Relaxed structures from a DFT study of the aqueous cleavage of the Zn-O bond of Zn(OH)(H2O)2-OIn(OH)2(H2O) (a cluster model of an oxide of In, Ga, Zn or Sn, such as IGZO or ITO) by acid hydrolysis with H3O⁺; 3 further explicit waters, hydrolysis

They can include metastable forms and fragments. Learned potentials proposed many of the starting structures.

The products' complex (18 H, 1 In, 11 O and 1 Zn atoms, charge +1, singlet), relaxed in B3LYP-D4 in a continuum of water:
31
pbc="F F F"
O -0.897 -2.07 -0.972
In 0.819 -2.487 0.161
O 0.075 -1.623 1.972
O 1.61 -3.487 -1.912
O 2.188 -0.942 -0.241
Zn -0.715 1.658 0.11
O -2.209 2.619 1.363
O -2.038 0.064 -0.136
O 0.175 0.913 1.838
O 0.432 3.502 0.275
O 0.755 0.967 -1.207
O -1.722 2.64 -1.548
O 1.384 -4.362 0.838
H -1.49 -2.835 -1.011
H 0.573 -1.951 2.735
H 2.531 -3.791 -1.862
H -1.129 3.141 -2.132
H -1.875 2.876 2.237
H -2.508 -0.149 0.684
H -1.61 -0.813 -0.453
H 0.16 -0.12 1.913
H 1.106 1.173 1.908
H 0.405 3.912 1.154
H 1.375 3.376 0.081
H -2.58 3.431 0.982
H 1.343 0.209 -0.846
H 0.383 0.64 -2.04
H 2.835 -1.236 -0.899
H -2.182 2.013 -2.13
H 1.215 -4.408 1.791
H 1.592 -2.86 -2.652

The reactants' complex (18 H, 1 In, 11 O and 1 Zn atoms, charge +1, singlet), relaxed in B3LYP-D4 in a continuum of water:
31
pbc="F F F"
O 0.733 2.118 1.781
In 0.828 -1.419 0.537
O 1.153 -0.345 2.355
O 0.667 -2.27 -1.669
O 0.881 0.454 -0.559
Zn -0.384 1.866 0.005
O -2.003 1.09 1.033
O -1.759 -0.997 -1.988
O 3.153 -1.379 0.067
O 1.113 -3.419 1.083
O -0.355 3.906 -0.303
O -1.457 1.687 -1.844
O -1.34 -1.323 0.58
H 0.942 1.157 2.089
H 2.04 -0.52 2.702
H -0.2 -1.944 -2.013
H -1.653 0.72 -1.984
H -1.733 -2.063 1.065
H -2.568 -1.393 -2.345
H -1.76 -1.18 -0.997
H 3.376 -0.729 -0.62
H 3.489 -2.228 -0.265
H 1.282 -3.461 2.036
H 0.605 -3.238 -1.675
H -1.961 1.292 1.98
H 0.403 4.377 0.083
H -0.406 4.196 -1.23
H 0.816 0.293 -1.511
H -2.317 2.135 -1.851
H 0.248 2.539 2.506
H -1.835 0.078 0.951
